First-principles data

| Compound | Symmetry | Functional | Remark | ΔE$_f$ [eV/atom] | measured |
|---|---|---|---|---|---|
| Sc4PN3 | Pm-3m | DFT-HSE06 | doubtful: it includes the strain energy of another functional's geometry | -1.6 | - |
| VW$_4$Si$_3$ | I4/mcm, tetragonal | DFT-PBEsol | - | -0.4 | - |
| Hf$_4$Ta$_4$GaSi$_3$ | P2, monoclinic | DFT-r2SCAN | - | -0.6 | - |
| Zr$_3$B$_4$ | Immm, orthorhombic | DFT-r2SCAN | - | -0.9 | - |
| Ti3Pd4 | I4/mmm | DFT-r2SCAN | - | -0.6 | - |
| Ti$_4$CdAg | Pmmn, orthorhombic | PET-OMat-S (machine-learned potential) | - | -0.1 | - |
| Sr2Cu3S4O | Imm2 | MACE-MPA-0 (machine-learned potential) | - | -0.9 | - |
| ScIn$_2$AlN$_4$ | Pm, monoclinic | DFT (LDA) | - | -1.0 | - |
| GeTiTe3 | R-3 | rMS-RPBEl | doubtful: it includes the strain energy of another functional's geometry | -0.4 | - |
| TaPt$_2$ | Immm, orthorhombic | vdW-DF-cx | doubtful: it includes the strain energy of another functional's geometry | -0.8 | - |
| Zn$_5$S$_4$Se | I$\bar{4}$, tetragonal | DFT-HSE06 | - | -0.9 | - |
| B$_3$N$_2$P | I$\bar{4}$m2, tetragonal | r2SCAN+D3(BJ)-ATM | - | -0.6 | - |
| CoNiB | Fdd2, orthorhombic | DFT-HSE06 | doubtful: it includes the strain energy of another functional's geometry | 0.1 | - |
| Ti$_6$CoS$_2$ | P$\bar{6}$2m, hexagonal | DFT-r2SCAN | - | -0.9 | - |
| CaCu$_2$O$_4$ | Pmna, orthorhombic | DFT-r2SCAN | - | -1.5 | - |
| Ti3Fe | Pm-3n | MACE-MPA-0 (machine-learned potential) | - | -0.1 | - |
| Cd$_3$Pb$_5$Sn$_2$Se$_4$Te$_6$ | C2, monoclinic | DFT-PBEsol | - | -0.4 | - |
| Ga$_{12}$Te$_5$SeS$_4$ | P2/m, monoclinic | DFT-r2SCAN | doubtful: it includes the strain energy of another functional's geometry | -0.2 | - |
| Cs$_2$HgBr | Cmcm, orthorhombic | OFR2 | doubtful: it includes the strain energy of another functional's geometry | -1.1 | - |
| Cs2TaCl4I2 | I4/mmm | DFT-r2SCAN | - | -1.7 | - |
| PbCd$_3$SeS$_3$ | Cm, monoclinic | PET-MAD-S 1.6 (machine-learned potential) | - | -0.7 | - |
| TiV | P4/nmm, tetragonal | r2SCAN+D3(BJ) | - | 0.1 | - |
| Ti$_6$AlAs$_2$ | P$\bar{6}$2m, hexagonal | DFT (LDA) | doubtful: it includes the strain energy of another functional's geometry | -0.7 | - |
| Pb$_4$Sn$_4$S$_4$Te$_3$Se | Cm, monoclinic | N12 | - | -0.3 | - |
| tetragonal caesium pertechnetate | - | DFT-PBEsol | - | -1.8 | - |
| La$_3$P$_2$S | P$\bar{3}$m1, trigonal | WC | doubtful: it includes the strain energy of another functional's geometry | -1.9 | - |
| rhombohedral KRb3CdP2 | No. 160 | DFT-PBEsol | - | -0.3 | - |
| Ge3Se2O4 | P1 | OFR2 | - | -1.1 | - |
| vacancy-ordered double perovskite rubidium hexachlorozirconate | Fm$\bar{3}$m, cubic | DFT-HSE06 | - | -2.1 | - |
| CrCl$_2$I | Cmcm, orthorhombic | optPBE-vdW | not the ground state | -1.1 | CrCl2I (phase not stated): formation enthalpy -100 kcal/mol (298 K) |
| InAlCl$_6$ | C2, monoclinic | r2SCAN+rVV10 | - | -1.7 | - |
| Rb$_2$KTa$_2$NbO$_9$ | P3m1, trigonal | DFT-HSE06 | - | -2.6 | - |